Calculated properties

compound, case, functional, remark, Bader charge on Ru in the ground state [e], atoms-in-molecules (AIM) charge on Ru with the core vacancy present and its charge counted [e]
pristine RuAl(110), "surface Ru atom (bonded to H, 6 Al and 4 Ru, and to C of the adsorbate; 0.1 Å above the adsorbate-free surface's top heavy atom) beside reacted HCOOH (split into CHO2 (on Al and Ru) and H (on Ru)), coverage 1.00 per nm²", r2SCAN on r2SCAN+rVV10 geometries, other products may be lower, -1.20, -1.19
pristine ruthenium (0001) substrate, "surface Ru atom (bonded to 9 Ru, and to C of the adsorbate; level with the adsorbate-free surface's top heavy atom; one of 2 alike) beside intact adsorbed C2H2, coverage 0.99 per nm²", r2SCAN on r2SCAN+rVV10 geometries, -, 0.09, -0.20